First-principles data

Formula & Case & Functional & Remark & Result \\
\hline
H-MoSTe-on-WSe2 bilayer (AbA CbC, upper layer Te-Mo-S from the interface outward) & registry given bottom first, anions in caps, strained to a shared lattice constant a & rev-vdW-DF2 & not checked against measurements & valence-band maximum (VBM) vs. vacuum above the slab -6.169 eV; E_CBM − E_vac (top side) -5.168 eV \\
5-layer stack of BN in Ab Ca Bc Ca Ab stacking & stacking sequence read from the bottom up, capital letters denote anions & rev-vdW-DF2 & not checked against measurements & valence-band maximum (VBM) vs. vacuum above the slab -5.813 eV; E_CBM − E_vac (top side) -1.622 eV \\
bilayer of α-In2Se3-type Ga2S3 (fourfold side up) on α-In2Se3-type Ga2S3 (fourfold side down) in AbBcA BcAaB stacking & stacking sequence read from the bottom up, capital letters denote anions & rev-vdW-DF2 & not checked against measurements & valence-band maximum (VBM) vs. vacuum above the slab -5.524 eV; E_CBM − E_vac (top side) -3.988 eV \\
an antiparallel bilayer of SnSe2 in AbC AcB stacking & at -4% biaxial strain, sites lettered from the bottom, anions in capitals & DFT-LDA & not checked against measurements & valence-band maximum (VBM) vs. vacuum above the slab -5.553 eV; E_CBM − E_vac (top side) -5.312 eV \\
R-type WSe2 homobilayer with AbA BcB stacking & 0.5 GPa pressure applied perpendicular to the layers, first letter is the lowest site, anion sites in capitals & rev-vdW-DF2 & not checked against measurements & valence-band maximum (VBM) vs. vacuum above the slab -5.221 eV; E_CBM − E_vac (top side) -3.914 eV \\
3-layer stack of WSi2N4 in AbBcBbA BaAcAaB AbBcBbA stacking & stacking sequence read from the bottom up, capital letters denote anions & rev-vdW-DF2 & not checked against measurements & valence-band maximum (VBM) vs. vacuum above the slab -5.279 eV; E_CBM − E_vac (top side) -3.277 eV \\
a 5-layer stack of MoS2 in AbA CaC AcA CaC AcA stacking & sites lettered from the bottom, anions in capitals & rev-vdW-DF2 & not checked against measurements & valence-band maximum (VBM) vs. vacuum above the slab -5.543 eV; E_CBM − E_vac (top side) -4.605 eV \\
a 5-layer stack of GaS in AbbA CaaC AbbA CaaC AbbA stacking & sites lettered from the bottom, anions in capitals & optB86b-vdW & not checked against measurements & valence-band maximum (VBM) vs. vacuum above the slab -5.853 eV; E_CBM − E_vac (top side) -4.104 eV \\
bilayer of MoSSe (S-Mo-Se from the bottom) on MoSSe (Se-Mo-S from the bottom) in AbA CbC stacking & stacking sequence read from the bottom up, capital letters denote anions & rev-vdW-DF2 & not checked against measurements & valence-band maximum (VBM) vs. vacuum above the slab -4.852 eV; E_CBM − E_vac (top side) -3.920 eV \\
5-layer stack of WS2 in AbA CaC AbA CaC AcA stacking & stacking sequence read from the bottom up, capital letters denote anions & DFT-LDA & not checked against measurements & valence-band maximum (VBM) vs. vacuum above the slab -5.240 eV; E_CBM − E_vac (top side) -4.294 eV \\
untwisted (0°) bilayer of PtS2 atop HfS2 with the bottom-to-top stacking sequence AbC BcA & registry given bottom first, anions in caps, strained to a shared lattice constant a & HSE06 on r2SCAN+rVV10 geometries & not checked against measurements & valence band maximum with respect to the top-side vacuum level, at 0.27 of the Γ→K distance -6.885 eV; layer 1 character of the valence-band maximum (bottom layer = 1) 24 %; layer 2 character of the valence-band maximum (bottom layer = 1) 76 %; conduction band edge at M with respect to the vacuum level above the slab -5.036 eV; layer 1 contribution to the CBM (layers counted from the bottom) 100 %; layer 2 contribution to the CBM (layers counted from the bottom) 0.00 % \\
WS2–MoS2–WS2 trilayer slab with atomic planes in the sequence AbA BcB CaC from bottom to top & registry given bottom first, anions in caps, strained to a shared lattice constant a & rev-vdW-DF2 with spin-orbit coupling & not checked against measurements & VBM at Γ relative to the vacuum level above -5.552 eV; layer 1 character of the valence-band maximum (bottom layer = 1) 16 %; layer 2 character of the valence-band maximum (bottom layer = 1) 51 %; layer 3 character of the valence-band maximum (bottom layer = 1) 34 %; CBM energy at 0.53 of the distance from Γ to K, referenced to the top-surface vacuum level -4.488 eV; layer 1 contribution to the CBM (layers counted from the bottom) 29 % \\
a parallel bilayer of HfS2 on H-MoTe2 in AbA CaB stacking & sites lettered from the bottom, anions in capitals, strained to a common lattice & r2SCAN+rVV10 & not checked against measurements; rough, as the gap is nearly or fully closed & K-point valence band edge referenced to the upper vacuum level -5.219 eV; layer 1 character of the valence-band maximum (bottom layer = 1) 100 %; layer 2 character of the valence-band maximum (bottom layer = 1) 0.00 %; conduction band edge at M with respect to the vacuum level above the slab -5.195 eV; layer 1 contribution to the CBM (layers counted from the bottom) 0.00 %; layer 2 contribution to the CBM (layers counted from the bottom) 100 % \\
180°-twisted ZrSe2 bilayer with AbC AcB stacking & 2 GPa pressure applied perpendicular to the layers, first letter is the lowest site, anion sites in capitals & r2SCAN+rVV10 & not checked against measurements & VBM at Γ relative to the vacuum level above -5.923 eV; layer 1 character of the valence-band maximum (bottom layer = 1) 71 %; layer 2 character of the valence-band maximum (bottom layer = 1) 29 %; conduction band edge at M with respect to the vacuum level above the slab -5.144 eV; layer 1 contribution to the CBM (layers counted from the bottom) 6 %; layer 2 contribution to the CBM (layers counted from the bottom) 94 % \\
vdW heterobilayer (top layer PtSe2, bottom layer HfS2, 0° twist, AbC AbC stacking) & registry given bottom first, anions in caps, strained to a shared lattice constant a & rev-vdW-DF2 with spin-orbit coupling & not checked against measurements & VBM at Γ relative to the vacuum level above -5.572 eV; layer 1 character of the valence-band maximum (bottom layer = 1) 0.00 %; layer 2 character of the valence-band maximum (bottom layer = 1) 100 %; conduction band edge at M with respect to the vacuum level above the slab -5.332 eV; layer 1 contribution to the CBM (layers counted from the bottom) 99 %; layer 2 contribution to the CBM (layers counted from the bottom) 1 % \\
MoSe2/WSe2/WSe2 trilayer with AbA BaB AbA stacking (bottom to top) & registry given bottom first, anions in caps, strained to a shared lattice constant a & rev-vdW-DF2 & not checked against measurements & valence-band maximum (VBM) vs. vacuum above the slab -5.155 eV; E_CBM − E_vac (top side) -4.099 eV \\
WSSe/WSe2 bilayer (AbA BaB stacking, top layer ordered Se-W-S from the interface outward) & registry given bottom first, anions in caps, strained to a shared lattice constant a & DFT-LDA & not checked against measurements & valence-band maximum (VBM) vs. vacuum above the slab -5.859 eV; E_CBM − E_vac (top side) -4.598 eV \\
MoS2 monolayer on a polar CuInP2S6 monolayer & 2×2/1×1 stack, matching strain applied to the polar layer, its Cu-free side facing MoS2 and its polarization P pointing away & HSE06 on r2SCAN+rVV10 geometries & not checked against measurements & valence band maximum relative to the vacuum above (at Γ in the supercell's folded zone) -6.368 eV; layer 1 character of the valence-band maximum (bottom layer = 1) 4 %; layer 2 character of the valence-band maximum (bottom layer = 1) 96 %; E_CBM − E_vac (top-side vacuum, Γ of the supercell BZ) -4.820 eV; layer 1 contribution to the CBM (layers counted from the bottom) 98 %; layer 2 contribution to the CBM (layers counted from the bottom) 2 % \\
few-layer MoSe2 (N = 3) with AbA CaC AcA stacking order & stacking sequence read from the bottom up, capital letters denote anions & HSE06 on r2SCAN+rVV10 geometries & not checked against measurements & VBM at Γ relative to the vacuum level above -5.473 eV; layer 1 character of the valence-band maximum (bottom layer = 1) 25 %; layer 2 character of the valence-band maximum (bottom layer = 1) 58 %; layer 3 character of the valence-band maximum (bottom layer = 1) 17 %; CBM energy at 0.56 of the distance from Γ to K, referenced to the top-surface vacuum level -3.861 eV; layer 1 contribution to the CBM (layers counted from the bottom) 17 % \\
two-dimensional CuInP2S6 monolayer of the CuInP2S6 type & ε_biaxial = -4%, optimized from a polar input structure, P along +z & DFT (r2SCAN) & not checked against measurements & valence-band maximum (VBM) vs. vacuum above the slab -5.706 eV; E_CBM − E_vac (top side) -3.422 eV \\
a 4-layer stack of H-MoTe2 in AbA BaB AbA BaB stacking & sites lettered from the bottom, anions in capitals & rev-vdW-DF2 & not checked against measurements & valence-band maximum (VBM) vs. vacuum above the slab -4.985 eV; E_CBM − E_vac (top side) -4.185 eV \\
a bilayer of GaSe-type In2SSe (Se-In-In-S from the bottom) on InSe in AbbA CaaC stacking & sites lettered from the bottom, anions in capitals, strained to a common lattice & optB86b-vdW & not checked against measurements & valence-band maximum (VBM) vs. vacuum above the slab -6.090 eV; E_CBM − E_vac (top side) -5.011 eV \\
ZrS2(1L)/Ga2Se3(1L) stack (polar Ga2Se3, α-In2Se3 prototype) & 1×1/1×1 stack, matching strain applied to the polar layer, its 6-fold side facing ZrS2 and its polarization P pointing away & rev-vdW-DF2 & not checked against measurements & valence-band maximum (VBM) vs. vacuum above the slab -5.892 eV; E_CBM − E_vac (top side) -5.527 eV \\
a parallel bilayer of HfS2 on GaS in AbbA CaB stacking & sites lettered from the bottom, anions in capitals, strained to a common lattice & DFT-LDA & not checked against measurements & valence-band maximum (VBM) vs. vacuum above the slab -6.216 eV; E_CBM − E_vac (top side) -5.479 eV \\